Computed values

| compound | space group | case | method | remark | result |
|---|---|---|---|---|---|
| Ba2GeTe2Se2 | P21/m | (10-1) surface | DFT-r2SCAN | on (10−1), nearest to Te | CH₄ dissociation barrier relative to the adsorbed molecule at the r2SCAN level 3.50 eV; dissociative adsorption barrier of gas-phase CH₄ (r2SCAN) 3.354 eV; CH₄ dissociation TS energy (r2SCAN) 3.35 eV |
| YAl₂Ge₂(10-12) | P-3m1 | - | DFT-r2SCAN | on (10−12), C next to Y, H to Ge and Y | CH₄ dissociation barrier relative to the adsorbed molecule at the r2SCAN level 1.43 eV; dissociative adsorption barrier of gas-phase CH₄ (r2SCAN) 1.214 eV; CH₄ dissociation TS energy (r2SCAN) 1.21 eV |
| LiBaP | P63/mmc | (10-10) surface | DFT-r2SCAN | on (10−10), C next to Ba and Li, H to Ba, Li and P | CH₄ dissociation barrier relative to the adsorbed molecule at the r2SCAN level 1.11 eV; dissociative adsorption barrier of gas-phase CH₄ (r2SCAN) 0.967 eV; CH₄ dissociation TS energy (r2SCAN) 0.97 eV |
| SrTa2Ir2 | I4/mmm | (001) surface | DFT-r2SCAN | on (001), C next to Ir and Sr, H to Ir | CH₄ dissociation barrier relative to the adsorbed molecule at the r2SCAN level 1.25 eV; dissociative adsorption barrier of gas-phase CH₄ (r2SCAN) 1.129 eV; CH₄ dissociation TS energy (r2SCAN) 1.13 eV |
| Hf₄Zr₃N₈(20-1) | C2/m | - | DFT-r2SCAN | on the HfZr2N4 side of (20−1), C next to Zr, H to N and Zr | CH₄ dissociation barrier relative to the adsorbed molecule at the r2SCAN level 1.04 eV; dissociative adsorption barrier of gas-phase CH₄ (r2SCAN) 0.865 eV; CH₄ dissociation TS energy (r2SCAN) 0.87 eV |
| ferroelectric lithium niobate(11-20) | R3c | - | DFT-r2SCAN | on (11−20), C next to Nb, H to O | CH₄ dissociation barrier relative to the adsorbed molecule at the r2SCAN level 1.65 eV; dissociative adsorption barrier of gas-phase CH₄ (r2SCAN) 1.486 eV; CH₄ dissociation TS energy (r2SCAN) 1.49 eV |
| In₅As₃Se₃(110) | Pmm2 | - | DFT-r2SCAN | on (110), C next to In, H to In and Se | CH₄ dissociation barrier relative to the adsorbed molecule at the r2SCAN level 1.80 eV; dissociative adsorption barrier of gas-phase CH₄ (r2SCAN) 1.659 eV; CH₄ dissociation TS energy (r2SCAN) 1.66 eV |
| LaSnO(102) | P4/nmm | - | DFT-r2SCAN | on (102), C next to La, H to O | CH₄ dissociation barrier relative to the adsorbed molecule at the r2SCAN level 1.35 eV; dissociative adsorption barrier of gas-phase CH₄ (r2SCAN) 1.181 eV; CH₄ dissociated-state energy with the fragments next to each other (r2SCAN meta-GGA) 0.81 eV; CH₄ dissociation TS energy (r2SCAN) 1.18 eV |